1. hexagonal LaNi4Ga6 in P-6m2: DFT-r2SCAN heat of formation -0.48 eV/atom
2. rhombohedral Pd3GeP16F48 in R3m: r²SCAN+rVV10 heat of formation -2.38 eV/atom
3. monoclinic GeV3O9 in Cc: r²SCAN+U heat of formation -2.19 eV/atom
4. cubic PaTc2Ga in Fm-3m: DFT-r2SCAN heat of formation -0.28 eV/atom
5. Fe2Co3Ge in Immm: DFT-r2SCAN heat of formation -0.21 eV/atom
6. YZr3Ir2 in Pmc21: DFT-r2SCAN heat of formation -0.78 eV/atom
7. triclinic La11V12O36 in P1: r²SCAN+U heat of formation -3.21 eV/atom
8. cubic Nb6InBi in Pm-3: DFT-r2SCAN heat of formation -0.04 eV/atom
9. Pr3Cu4Sn4 in Immm: DFT-r2SCAN heat of formation -0.58 eV/atom
10. monoclinic MgTeO4 in P21/c: DFT-HSE06 heat of formation -1.62 eV/atom
11. monoclinic CaV(PO4)2 in C2/m: r²SCAN+U heat of formation -2.77 eV/atom
12. orthorhombic Ca3Ga3Al in Imm2: DFT-r2SCAN heat of formation -0.49 eV/atom
13. monoclinic ordered ZnSiSb1.9375As0.0625 in C2: HSEsol heat of formation -0.03 eV/atom
14. triclinic Sr13Mn8O30 in P-1: r²SCAN+U heat of formation -2.59 eV/atom
15. monoclinic Ag2PbHgSe2S2 in C2: r²SCAN+rVV10 heat of formation -0.17 eV/atom
16. NiCd in P4/mmm: DFT-r2SCAN heat of formation 0.08 eV/atom
17. SrAg8Cd15Al8S32 in I-4: r²SCANh heat of formation -0.94 eV/atom
18. triclinic AgBi3Ge6O18 in P1: DFT-r2SCAN heat of formation -1.47 eV/atom
19. rhombohedral PdHfF6 in R-3: r²SCAN+rVV10 heat of formation -3.05 eV/atom
20. CaRhIn4 in Pmma: DFT-r2SCAN heat of formation -0.52 eV/atom
21. BaLa2Ru in R-3m: DFT-r2SCAN heat of formation -0.15 eV/atom
22. cubic YCu3O4 in Pm-3n: DFT-r2SCAN heat of formation -1.62 eV/atom
23. MgAl(HAsO4)(AsO4)·2H2O in P21: r²SCAN+rVV10 heat of formation -1.73 eV/atom
24. defect chalcopyrite CdGa2Te4 in I-4: r²SCAN+rVV10 heat of formation -0.44 eV/atom
25. dolomite-type MgCd(CO3)2 in R-3: r²SCAN+rVV10 heat of formation -1.91 eV/atom
26. orthorhombic Y2CoIn6 in Cmmm: DFT-r2SCAN heat of formation -0.25 eV/atom
27. Sr3MgZr4(AsO4)8 in Cm: DFT-PBEsol heat of formation -2.17 eV/atom
28. orthorhombic MgRuGa2 in Cmcm: DFT-r2SCAN heat of formation -0.30 eV/atom
29. Gd3YO6 in R-3: r²SCAN+rVV10 heat of formation -3.79 eV/atom
30. cubic TiMnFe4 in F-43m: DFT-r2SCAN heat of formation -0.12 eV/atom
31. orthorhombic Gd3FeO6 in Cmc21: DFT-r2SCAN heat of formation -3.24 eV/atom
32. tetragonal Y4Ga2N in I4/mmm: DFT-r2SCAN heat of formation -0.94 eV/atom